Computed values

## HfSiO4 (I41/amd), Er on Si's site
HSE06 hybrid DFT results
remark: this charge state isn't settled
d_min(Er–O), q = +3: 1.99 Å
off-center distance of the Er dopant, charge state +3: 1.56 Å
d_min(Er–O), q = +2: 2.01 Å
off-center distance of the Er dopant, charge state +2: 1.38 Å
d_min(Er–O), q = +1: 1.99 Å
off-center distance of the Er dopant, charge state +1: 0.65 Å